Task: estimate the DFT (PBEsol) result for In₂Al₂PAs₃ (P4̄m2).
Answer: lowest optical phonon at the zone centre (negative if imaginary) 54.90 cm⁻¹

Task: estimate the DFT (PBEsol) result for Mg₃ZnSi₂O₈ (R3̄m).
Answer: formation energy -2.6 eV/atom

Q: What does r2SCAN meta-GGA give for Al₆PAs₃Sb₂ (P4̄m2)?
A: The calculated smallest direct gap is 1.227 eV.

Task: estimate the r²SCAN+SOC result for Zr5Ru3 (P4/mmm) (-2.25% uniaxial strain along [110]).
Answer: density of states within about 0.2 eV of the Fermi level 0.641 states/eV per atom, energy relative to the unstrained cell 4.699 meV/atom and uniaxial stress, positive in tension -3.602 GPa

Q: What does r2SCAN meta-GGA give for Mg₂Be₃S₄Se (Imm2)?
A: The static dielectric constant is 8.

Q: What does MACE-MPA-0 (machine-learned potential) give for BaSiSe₃ (C2/m) (remark: without LO-TO splitting)?
A: The highest zone-center phonon frequency is 442 cm-1.

Task: estimate the r2SCAN meta-GGA result for BaBSe3 (P1) (on the lattice of BaBS3).
Answer: lowest optical phonon at the zone centre (negative if imaginary) 55.05 cm⁻¹, mean electronic relative permittivity 5.925 and long-wavelength refractive index (mean over directions) 2.434

Task: estimate the HSE06 hybrid DFT result for BaPb₂Te₃ (P3̄m1) (on the lattice of BaSn2Te3).
Answer: calculated smallest direct gap 1.735 eV

Q: What does vdW-DF-C09 give for AlGaN₂ (R3m) (-0.8% biaxial strain in the (0001) plane)?
A: The energy relative to the unstrained cell is 2.055 meV/atom and the mean in-plane stress, positive in tension is -3.765 GPa.

Q: What does r²SCAN+D3(BJ)-ATM give for RbK₂NaBr₄ (P2/m) (remark: without LO-TO splitting)?
A: The highest zone-center phonon frequency is 154 cm-1.

Q: What does DFT (PBEsol) give for Ba2Zr2AsP (Imma)?
A: The density of states within about 0.4 eV of the Fermi level is 0.845 states/eV per atom.

Q: What does PET-OMAD-S (machine-learned potential) give for AgAlSiS₄ (I4̄)?
A: The shear modulus (Hill average) is 23.64 GPa, the Young's modulus (Hill average) is 59.62 GPa, the elastic constant C11 is 61.14 GPa, the elastic constant C12 is 25.61 GPa, the elastic constant C13 is 34.18 GPa and the elastic constant C33 is 65.84 GPa.

Task: estimate the PET-OMat-S (machine-learned potential) result for BaSr₃Hg₄In₄ (Pm).
Answer: shear modulus (Hill average) 14.09 GPa, Young's modulus (Hill average) 36.91 GPa, Poisson's ratio (Hill average) 0.310, longitudinal speed of sound in a polycrystal 2.615 km/s, transverse speed of sound in a polycrystal 1.371 km/s and elastic Debye temperature 145.8 K

Task: estimate the PET-OMat-S (machine-learned potential) result for SnPb₅S₆ (P3̄1m) (remark: without LO-TO splitting).
Answer: highest zone-center phonon frequency 233 cm-1

Task: estimate the DFT (PBEsol) result for Al₂PSbO₈ (Cmmm).
Answer: calculated smallest direct gap 1.851 eV

Task: estimate the DFT (PBEsol) result for HfNbCGa (P63mc).
Answer: elastic constant C33 275.8 GPa, elastic constant C44 128.1 GPa, Poisson's ratio (Hill average) 0.234, longitudinal speed of sound in a polycrystal 5.726 km/s, transverse speed of sound in a polycrystal 3.373 km/s and elastic Debye temperature 452.0 K